DFT results

samarium iridium silicide (SmIrSi3) (I4mm) | r2SCAN | elastic constant (C11) 226 GPa | elastic constant (C12) 77.7 GPa | elastic constant (C13) 94.6 GPa | elastic constant (C33) 251 GPa | elastic constant (C44) 69.9 GPa | elastic constant (C66) 59.8 GPa
strontium niobium nitride (Sr2NbN3) (C2/c) | r2SCAN | elastic constant (C11) 128 GPa | elastic constant (C12) 44.5 GPa | elastic constant (C13) 42.9 GPa | elastic constant (C22) 159 GPa | elastic constant (C23) 52.2 GPa | elastic constant (C33) 146 GPa